Simulation summary

DD-r2SCAN predicts that a substitutional Sb dopant neighboring a substitutional As dopant in diamond cubic Si (Fd-3m, No. 227) (net spin 0 μB at charge +2 and 1 μB at charge +1) (remark: the pair isn't bound at some charges) has a mass-weighted displacement ΔQ between the charge states (+2/+1) of 1.28 amu^½ Å and a largest displacement of an atom between the charge states (+2/+1) of 0.08 Å.